Q: What does transition-state theory on r²SCAN+rVV10 give for the reaction O-H* + HfCl4 → O-HfCl3* + HCl at a full inhibitor layer of butylphosphonic acid (bound by BuPO3H2 + OH* → PC4H10O3* + H2O; 4.7 per nm²), less one molecule per cell, on amorphous Ta2O5 with 4.7 OH per nm² (1.27 nm² cell, gas at 10 Pa) (remark: not checked against measurements; an unconfirmed saddle; one patch of a glass that a learned potential made; the reference layer relaxed to a lower form; the slab has a lower form; with estimated vibrations)?
A: The log10 of the pre-exponential factor for the reaction from the adsorbed state in s⁻¹ at 250 °C is 13.1 and the log10 of the rate constant from the adsorbed state in s⁻¹ at 250 °C is -7.8.

Q: What does transition-state theory on ωB97M-V//r²SCAN+rVV10 give for the reaction Mo(CO)5* + H2 → Mo(CO)4(H2)* + CO on β-Si3N4(0001) with 6.0 OH and 6.0 NH per nm², carrying the product of Mo(CO)6 → Mo(CO)5* + CO (1.50 nm² cell, gas at 10 Pa) (remark: not checked against measurements; the ligand could probably leave far faster unaided; the slab has a lower form)?
A: The log10(net TOF / s⁻¹) at 150 °C, without competing reactions is -5.3, the log10(net TOF / s⁻¹) at 250 °C, without competing reactions is -3.0, the log10(net TOF / s⁻¹) at 350 °C, without competing reactions is -1.5 and the log10(net TOF / s⁻¹) at 450 °C, without competing reactions is -0.4.

Q: What does r²SCAN give for an extra H atom in amorphous Ta4N5 (in one cell, at the highest saddle of the easiest endless path, with nearby atoms N 1.25, N 1.36, Ta 2.06, Ta 2.40, Ta 2.59 Å away) (remark: a learned potential made the glass)?
A: The H Bader charge is 0.44 e, the approximate partial volume of H is 0.1 Å3 and the largest displacement of any host atom (here Ta) is 0.29 angstrom.

Q: What does optB88-vdW//rev-vdW-DF2 give for the reaction PF3* → PF2* + F* on Si-terminated IrSi(011) (axes b < a < c) (remark: not checked against measurements)?
A: The reaction energy at infinite separation of the adsorbed species is -1.17 eV.

Task: estimate the scalar-relativistic Hartree-Fock result for an isolated Ar⁰–Br⁰ atom pair (lowest electronic state found, relative to the separate atoms) (remark: not checked against measurements).
Answer: V(r = 0.2 Å) 11571.2 eV, V(r = 0.25 Å) 7079.3 eV, V(r = 0.3 Å) 4605.6 eV, V(r = 0.35 Å) 3172.0 eV, V(r = 0.4 Å) 2290.9 eV and V(r = 0.45 Å) 1681.6 eV

Task: estimate the HSE result for interstitial oxygen in amorphous InGaZnO₄ (at a site where it rests at charge 0 as a peroxide ion, with O bonded to In at 2.15 Å, Ga at 2.20 Å, In at 2.30 Å, and O bonded to Ga at 1.95 Å, Zn at 2.13 Å) (remark: a learned potential made the glass; not checked against measurements, and a related check on crystals missed; a single hole may be bound too weakly; one site in one model; includes a lasting rearrangement of the glass).
Answer: charge-state transition level (-1/0) under the CBM -0.03 eV, charge-state transition level (-2/-1) under the CBM 1.46 eV, charge-state transition level (-1/0) referenced to the VBM 2.44 eV and charge-state transition level (-2/-1) referenced to the VBM 0.95 eV

Task: estimate the RPBE//rev-vdW-DF2 result for the reaction CH3Cl* → CH3* + Cl* on Mo(110) (remark: not checked against measurements).
Answer: reaction energy at infinite separation of the adsorbed species -2.23 eV

Q: What does r²SCAN give for an O atom (bonded to 3 In at 2.13 to 2.29 Å) in amorphous In-Ga-Zn oxide (In:Ga:Zn = 2:2:1) (defect-free, quenched sample 8) (remark: such values missed their lab check; a learned potential made the glass)?
A: The oxygen-17 quadrupolar coupling C_Q is 4.05 MHz and the quadrupole asymmetry parameter η is 0.57.